{"formula": "Ag2In2Se6Si", "sg": "#9", "case": "electron transport", "xc": "HSE06 with spin–orbit coupling", "highest power factor over relaxation time (300 K) [×10¹⁰ W/(m K² s)]": 1.7, "highest power factor over relaxation time (600 K) [×10¹⁰ W/(m K² s)]": 4.5, "highest power factor over relaxation time (900 K) [×10¹⁰ W/(m K² s)]": 8.0}
{"formula": "Ba2GeO4", "sg": "P21/c", "case": "electrons", "xc": "HSE06 with spin–orbit coupling", "highest power factor over relaxation time (300 K) [×10¹⁰ W/(m K² s)]": 2.6, "highest power factor over relaxation time (600 K) [×10¹⁰ W/(m K² s)]": 7.1, "highest power factor over relaxation time (900 K) [×10¹⁰ W/(m K² s)]": 13}